First-principles data

crystal & symmetry & case & theory & remark & result \\
\hline
rhombohedral TlCaSCl & R3m & 2D form, 2 layers & rev-vdW-DF2 & - & mean nearest-neighbour distance 2.809 Å; geometric thickness (center to center of the outermost atoms) 12.80 Å; mean interlayer d-spacing 8.003 Å \\
trigonal ordered Ta1.75Nb0.25C & P3m1 & Ge at the C position (site 4 of 4), 1 in 16 & PBEsol & doubtful & substitutional energy 5.0 eV \\
rhombohedral Sn2Pb3STe4(11-20) surface & R3m & 6.7 Å film & r2SCAN & - & E_surf 0.4 J/m2 \\
triclinic Bi5Sn2Ba4 & P-1 & neutral missing Sn atom, 33-atom cell & r2SCAN & - & D(E) averaged from about 0.4 eV below to about 0.4 eV above EF 0.432 states/eV per atom \\
tetragonal Au2Y & I4/mmm & - & HSE06 & - & computed band gap Eg 0.0 eV \\
tetragonal Bi2RhY(100) surface & P4/nmm & 4.5 Å film & LDA & doubtful: it includes the strain energy of another functional's geometry & E_surf 0.8 J/m2 \\
antifluorite dicalcium stannide(110) surface & - & 10.6 Å film & r2SCAN & - & VBM depth below vacuum 3.6 eV \\
monoclinic ordered In0.2Al0.6Ga0.2Sb & Cm & - & r²SCANh & - & strong-absorption onset (α = 10 μm⁻¹) 2.402 eV; reflectance at 589 nm 35.99 %; RI at 589 nm 3.983; RI at 193 nm 0.977; k (193 nm) 2.516 \\
trigonal GaCaLiF6 & P312 & neutral O interstitial, 27-atom cell, from the pure elements & LAK & doubtful: it includes the strain energy of another functional's geometry & energy of formation 2.6 eV \\
orthorhombic SnZrTe4 & Cmc2_1 & 2D form, 1 layer & PET-MAD-S 1.6+D3(BJ) (machine-learned potential) & - & cleavage energy Ecl 0.4 J/m2 \\
monoclinic SnCu2SSe2 & Cm & N at the S position, 1 in 6 & PBEsol & - & unit-cell edge length a 6.690 Å; unit-cell edge length b 11.72 Å; cell length c 6.442 Å; mean distance between the dopant and its 2 nearest neighbours 1.956 Å; relative variation of the volume per atom -2.856 % \\
orthorhombic GaNi2Y2(010) surface & Immm & 13.2 Å film & r²SCAN+rVV10 & - & E_surf 1.6 J/m2 \\
TaZrSi & - & (001)-oriented slab, about 7 Å thick (on the ordered crystal's own axes), with Ti for the outermost Zr & mBEEF & - & D(E) averaged from about 0.2 eV below to about 0.2 eV above EF 0.706 states/eV per atom \\
TaNbGe4 & C2/m & - & HSE12+SOC & - & D(E) averaged from about 0.2 eV below to about 0.2 eV above EF 0.219 states/eV per atom \\
tetragonal ScSbO4 & I4_1md & Ge at the Sb position, 1 in 4 & r2SCAN & - & net spin magnetization integrated over the cell 1 μB; maximum site-projected spin moment 0.235 μB \\
Nb2IrPd & P4/mmm & - & PET-MAD-S 1.6 (machine-learned potential) & - & lowest zone-centre optic mode frequency (negative when imaginary) 95.21 cm⁻¹ \\